Simulation summary

copper dialuminide [#140], Sᵢ / RPBE (remark: not checked against measurements) / formation energy relative to the most stable S site in the extreme Cu-rich limit, where a native defect has zero formation energy 0.15 eV / formation energy relative to the most stable S site in the extreme Al-rich limit, where a native defect has zero formation energy 0.00 eV / relative formation energy of S (most stable site = 0) at chemical potentials midway between the two limits 0.00 eV
NiSi [Pnma], S on Si's site / RPBE (remark: not checked against measurements) / formation energy relative to the most stable S site in the extreme Ni-rich limit, where a native defect has zero formation energy 0.00 eV / formation energy relative to the most stable S site in the extreme Si-rich limit, where a native defect has zero formation energy 0.52 eV / relative formation energy of S (most stable site = 0) at chemical potentials midway between the two limits 0.00 eV
silver [#225], Sᵢ / RPBE (remark: not checked against measurements) / formation energy relative to the most stable S site 1.05 eV